First-principles data

A neutral Ta-on-Mo antisite in Ta2MoSe4Te2 [P3m1] (36-atom cell) was studied in v2-sregTM (remark: doubtful: the cells may differ in a second way, such as a distortion that only some of them made, so their differences needn't come from the stated change), where its DOS within ~0.4 eV of EF equals 0.573 states/eV per atom. MnSe4Ta2 [P-1] was studied in r²SCAN, where its DOS within ~0.4 eV of EF equals 0.283 states/eV per atom and its largest single-site spin moment (m_max) equals 4.164 μ_B. Within TPSS, a neutral lead vacancy defect in NbO3Pb [Pm-3m] (supercell size: 40 atoms) is found to have a DOS within ~0.4 eV of EF of 0.321 states/eV per atom. CsEuF3 [Pm-3m] was studied in r²SCAN, where its DOS within ~0.4 eV of EF equals 1.491 states/eV per atom, its DOS spin polarization near EF equals 98.94 % and its largest single-site spin moment (m_max) equals 6.579 μ_B.